Simulation summary

[PBEsol] beta-uranium disilicide (11-20), thickness t = 4.0 Å: average nearest-neighbour interatomic distance = 2.546 Å, geometric slab thickness excluding atomic radii = 2.162 Å, minimum atomic pair distance r_min = 2.362 Å